First-principles data

formula & case & method & remark & result \\
\hline
clean Cu(111) & reaction Ru(tmm)(CO)3 → Ru(CO)3* + tmm* (Ru(tmm)(CO)3 = tricarbonyl(trimethylenemethane)ruthenium) at a full inhibitor layer of butanoic acid (bound by nPrCOOH → C4H7O2* + ½ H2; 6.1 per nm²), less one molecule per cell,, 1.48 nm² cell & rev-vdW-DF2//r²SCAN+rVV10 & not checked against measurements; the inhibitors move aside, over an unknown barrier & reaction energy from the separated reactants to the adsorbed products 1.37 eV \\
bare TiN(100) & reaction [C4H9S]* + Y(MeCp)3 → MeCp* + [C4H9S]Y(MeCp)2 (Y(MeCp)3 = tris(methylcyclopentadienyl)yttrium) at a full inhibitor layer of butanethiol (bound by BuSH → C4H9S* + ½ H2; 5.6 per nm²), less one molecule per cell,, 1.78 nm² cell, gas at 10 Pa & transition-state theory on r²SCAN+rVV10 & not checked against measurements; from a constrained structure, not a true saddle; its electronic state is in doubt; the final products' energy is unknown; the reference layer relaxed to a lower form; with estimated vibrations & log10 of the net turnover frequency in s⁻¹ at 150 °C, neglecting competing reactions -46.7; log10 of the net turnover frequency in s⁻¹ at 250 °C, neglecting competing reactions -38.2; log10 of the net turnover frequency in s⁻¹ at 350 °C, neglecting competing reactions -32.5 \\
clean Ru(0001) & reaction [C4H9S]* + AlH3(NMe3) → H* + [C4H9S]AlH2(NMe3)* (AlH3(NMe3) = trihydrido(trimethylamine)aluminium) at a full inhibitor layer of butanethiol (bound by BuSH → C4H9S* + ½ H2; 5.7 per nm²), less one molecule per cell,, 1.57 nm² cell, gas at 10 Pa & transition-state theory on optB88-vdW//r²SCAN+rVV10 & not checked against measurements; a higher saddle may lie on the way; an upper limit; with estimated vibrations & log10 of the reaction probability at 250 °C 0.0 \\
bare W(110) & reaction HfCp(NMe2)3 → C11H22HfN3* + H* (by C-H scission; HfCp(NMe2)3 = (cyclopentadienyl)tris(dimethylamido)hafnium) at a full inhibitor layer of butyltrihydroxysilane (bound by Si(nBu)(OH)3 → SiC4H11O3* + ½ H2; 5.4 per nm²), 1.48 nm² cell, gas at 10 Pa & transition-state theory on rev-vdW-DF2//r²SCAN+rVV10 & not checked against measurements; a surface atom is drawn up, over an unknown barrier; from a constrained structure, not a true saddle; its electronic state is in doubt; with estimated vibrations & base-10 logarithm of the unimolecular rate constant from the adsorbed state in s⁻¹ at 250 °C -86.9 \\